With r2SCAN+rVV10, we obtain for Zr$_2$TiCu$_3$ [P4/mmm, #123] a formation enthalpy of -0.11 eV atom⁻¹.
Calculations on V$_4$Mn$_4$Co [I4/mmm, #139] with PBEsol yield a formation enthalpy of -0.15 eV atom⁻¹.
With r2SCAN, we obtain for Sc$_2$MnPt$_9$ [I4/mmm, #139] (remark: not the ground state) a formation enthalpy of -0.91 eV atom⁻¹.
With HSE06, we obtain for Au5Pd [P4/mmm] a formation enthalpy of -0.06 eV atom⁻¹.
With PBEsol, we obtain for Pt$_3$Ag$_5$ [Cmmm, #65] a formation enthalpy of 0.04 eV atom⁻¹.
With MS-B86bl, we obtain for Hf$_3$Nb$_2$C$_4$ [C2/m, #12] (remark: doubtful: it includes the strain energy of another functional's geometry) a formation enthalpy of -0.85 eV atom⁻¹.
With vdW-DF3-opt2, we obtain for PtAg$_3$Ga$_4$ [R3, #146] a formation enthalpy of -0.12 eV atom⁻¹.
Calculations on Hg$_2$GePbP$_4$ [I$\bar{4}$, #82] with r2SCAN yield a formation enthalpy of 0.09 eV atom⁻¹.
With r2SCAN, we obtain for Mg$_2$IrRhZn$_4$ [Amm2, #38] a formation enthalpy of -0.27 eV atom⁻¹.
Calculations on Ca$_2$Si$_3$O$_8$ [C2/m, #12] with LDA (remark: doubtful: it includes the strain energy of another functional's geometry) yield a formation enthalpy of -3.29 eV atom⁻¹.
With r2SCAN+D3(BJ), we obtain for CsCdAlP$_2$ [C2/m, #12] (remark: doubtful: it includes the strain energy of another functional's geometry) a formation enthalpy of -0.49 eV atom⁻¹.
With PBEsol, we obtain for K$_2$CdGeSe$_3$S [P2, #3] a formation enthalpy of -0.80 eV atom⁻¹.